Relaxed structures from a DFT study of B on Si's site next to F on O's site in HfSiO4 (I41/amd)

They can include metastable forms and reference structures, such as a clean host or a free molecule. Learned potentials proposed many of the starting structures, and made any amorphous part.

A periodic cell (BFHf30O119Si29, charge -2), relaxed in HSEsol:
180
Lattice="9.8199 3.2733 8.8908 3.2733 -9.8199 -8.8908 -3.2733 9.8199 -8.8908" pbc="T T T"
O 0.004 1.195 -15.895
Si 0.007 -0.01 -14.821
O 1.199 -3.288 -14.411
O 1.204 -0.007 -13.743
Hf 3.304 -0.027 -13.326
Si 0.038 3.269 -13.345
O 3.232 -2.093 -12.92
O 3.276 2.043 -12.913
O 0.015 2.066 -12.265
O 0.019 4.476 -12.266
Hf 0.004 0.004 -11.864
Si 3.286 3.263 -11.86
Si 3.265 -3.292 -11.846
O 2.059 -0.012 -11.431
O 4.476 -0.003 -11.413
O -2.061 6.52 -11.43
O 2.06 -3.29 -10.771
O 4.473 -3.279 -10.773
O 2.072 3.276 -10.788
O 4.479 3.288 -10.782
Hf 6.542 3.249 -10.485
Si 3.28 -6.552 -10.366
Si 3.263 0.006 -10.356
Hf 0.014 3.27 -10.373
O 0.004 1.208 -9.97
O 6.542 1.219 -9.972
O 0.016 5.333 -9.958
O 6.537 -1.204 -9.947
O 3.284 -7.759 -9.297
O 3.287 -5.343 -9.295
O 3.262 -1.206 -9.286
O 3.253 1.217 -9.288
O 3.268 5.342 -9.301
Hf 3.276 -3.272 -8.882
Si 6.533 0.013 -8.894
Hf 3.283 3.307 -8.879
Hf 9.807 3.267 -8.897
Si 0.005 6.541 -8.885
O 1.219 -3.267 -8.477
O 5.343 -3.286 -8.472
O 1.204 3.262 -8.476
O 5.334 3.262 -8.492
O 7.759 3.257 -8.492
O 5.351 -6.562 -7.825
O 1.192 -0.015 -7.821
O 5.326 0.014 -7.816
O 7.744 0.007 -7.818
O -1.21 6.519 -7.819
O 1.206 6.562 -7.806
Hf 3.307 -6.555 -7.397
Si 6.555 -3.286 -7.404
Hf 3.237 0.014 -7.396
Si -0.003 3.259 -7.402
Si 6.545 3.267 -7.434
Hf 3.278 6.706 -7.36
O 3.279 -4.482 -6.998
O 3.278 -2.067 -6.995
O 3.262 2.089 -6.995
O 9.821 2.052 -6.998
O 3.27 4.524 -6.995
O 6.548 4.474 -6.351
O -0.056 8.582 -6.351
O 6.582 -4.489 -6.328
O 6.546 -2.071 -6.339
O -0.031 2.054 -6.329
O 6.542 2.065 -6.346
O 0.001 4.469 -6.331
Hf 6.677 -6.582 -5.909
Si 3.272 -3.275 -5.923
Hf 6.527 0 -5.932
Si 3.266 3.312 -5.938
Hf 0.003 6.54 -5.921
Hf 6.561 6.542 -5.925
O 4.519 -6.56 -5.52
O 2.029 -0.011 -5.521
O 4.456 0.004 -5.518
O 8.602 -0.002 -5.516
O 8.641 6.534 -5.52
O 2.063 6.572 -5.496
O 4.492 6.571 -5.497
O 4.487 -3.278 -4.857
O 2.061 3.282 -4.857
O 4.475 3.281 -4.864
O 8.611 3.268 -4.868
O 2.072 -3.281 -4.848
O 8.615 -3.271 -4.829
O 2.012 9.608 -4.822
O 4.532 9.609 -4.824
Si 3.235 -0.003 -4.454
Hf 6.544 3.273 -4.462
Hf 6.551 -3.284 -4.442
Si 9.813 0.004 -4.447
Hf -0.003 3.253 -4.444
Si 3.278 6.573 -4.431
O 6.537 -1.208 -4.051
O 6.576 -5.348 -4.037
O -0.032 1.192 -4.04
O 6.538 1.206 -4.042
O 0 5.32 -4.027
O 6.555 5.332 -4.044
O 6.595 7.732 -4.032
O 3.257 -1.212 -3.378
O 9.822 -1.197 -3.367
O 3.253 1.207 -3.381
O 9.817 1.211 -3.378
O 3.271 5.338 -3.382
F 9.819 -5.247 -3.308
O 3.275 7.731 -3.313
Hf 3.267 -3.277 -2.967
Si 6.538 -0.005 -2.968
Hf 3.277 3.277 -2.974
Si 6.563 6.531 -2.96
Hf 3.27 9.844 -2.987
Hf 9.819 -3.243 -2.935
O 5.339 -3.272 -2.555
O 1.206 3.258 -2.556
O 5.34 3.303 -2.582
O 7.756 3.304 -2.583
O 7.75 -3.257 -2.543
O 11.888 -3.276 -2.541
O 5.338 9.805 -2.525
O 1.197 -0.007 -1.901
O 5.32 -0.019 -1.916
O 7.76 -0.021 -1.917
O 5.352 6.54 -1.892
O 7.768 6.536 -1.887
Si 6.54 -3.277 -1.47
Hf 3.267 -0.003 -1.485
Hf 9.81 0.004 -1.474
Si 6.548 3.291 -1.504
Hf 3.277 6.555 -1.484
Si 6.551 9.804 -1.471
O 9.813 -4.49 -1.065
O 3.26 -2.078 -1.076
O 9.836 -2.074 -1.065
O 3.285 2.068 -1.083
O 9.804 2.069 -1.079
O 3.266 4.481 -1.085
O 6.547 2.059 -0.497
O 6.54 -2.067 -0.4
O 6.548 4.495 -0.428
O 6.548 8.6 -0.392
O 6.555 11.016 -0.403
Si 9.826 -3.289 0.01
Hf 6.539 -0.006 0.017
Si 3.277 3.276 -0.007
Si 9.814 3.276 -0.003
Hf 6.551 6.528 0.013
O 2.049 0.001 0.405
O 4.444 -0.035 0.376
O 8.641 -0.033 0.378
O 4.484 6.545 0.408
O 8.614 6.546 0.412
O 8.62 -3.257 1.085
O 11.044 -3.294 1.072
O 4.49 3.3 1.052
O 8.6 3.298 1.055
Si 3.263 -0.026 1.476
Si 9.822 -0.025 1.479
Hf 6.545 3.251 1.514
Hf 6.542 9.806 1.485
O 6.541 1.198 1.66
O 6.545 -1.094 1.935
O 6.547 5.337 1.903
O 6.541 7.743 1.914
O 9.873 -1.236 2.54
O 3.295 1.176 2.552
O 9.792 1.176 2.554
Hf 9.688 3.236 2.982
Si 6.546 6.527 2.986
Si 6.545 0.37 3.109
O 5.397 3.033 3.362
O 7.694 3.033 3.362
B 6.545 2.245 4
O 7.75 6.547 4.061
Hf 9.787 -0.031 4.452
O 9.814 2.037 4.868
O 6.545 2.095 5.479
Si 9.804 3.256 5.918
O 8.611 3.282 6.998
